Calculated properties

At the PBEsol on HSE06 geometries level, a C_O center in m-ZrO2 (charge +2, spin 1, on the O site with 3 Zr at a mean 2.09 Å, about C1 symmetry, nucleus: Zr with 6 O at 2.03 to 2.19 Å and 1 C at 2.40 Å, 2.4 Å from the atom with the most spin) (remark: this charge is never the stable one; the ground state is unsure) shows a quadrupole coupling eQVzz/h of ⁹¹Zr of 36.7 MHz and a net spin on the atom (in its Voronoi cell) of 0.092 electrons.
At the r²SCAN on HSE06 geometries level, a Ge_Hf center in HfZrO4 in #7 (polar orthorhombic phase, Hf and Zr in alternate (001) planes, charge +1, spin 1/2, about C1 symmetry, nucleus: Zr with 7 O at 2.01 to 2.39 Å, 2.39 Å from the atom with the most spin) shows a quadrupole coupling eQVzz/h of ⁹¹Zr of -49.7 MHz and a net spin on the atom (in its Voronoi cell) of -0.005 electrons.
According to r²SCAN on HSE06 geometries, a vacancy of Si in ZrSiO4 in I41/amd (charge -3, spin 1/2, about Cs symmetry, nucleus: Zr with 8 O at 2.06 to 2.27 Å, 2.06 Å from the atom with the most spin) (remark: this charge is never the stable one; the sign means little, as η is near 1) has a quadrupole coupling eQVzz/h of ⁹¹Zr of 27.1 MHz.
At the HSE06 level, the v_O–Zr_Si pair in alpha-quartz SiO2 in #154 (charge +1, spin 1/2, about C1 symmetry, nucleus: Zr with 3 O at 1.89 Å, part of the defect, 3.03 Å from the atom with the most spin) (remark: this charge is never the stable one) shows a quadrupole coupling eQVzz/h of ⁹¹Zr of -37.5 MHz, a field-gradient asymmetry η of 0.41, a net spin on the atom (in its Voronoi cell) of 0.280 electrons, a net s spin on the atom (in its PAW sphere) of 0.038 electrons, a net p spin on the atom (in its PAW sphere) of 0.014 electrons and a net d spin on the atom (in its PAW sphere) of 0.076 electrons.